We ran r²SCAN+rVV10 on Al2LuLaO6 (space group P4/mmm) (remark: doubtful: it includes the strain energy of another functional's geometry) and found that its formation energy is -3.65 eV per atom.
When Al5InNP3As2 (space group Pm) is calculated with GFN1-xTB (tight binding), the lowest optical phonon at the zone centre (negative if imaginary) is 14.05 cm⁻¹.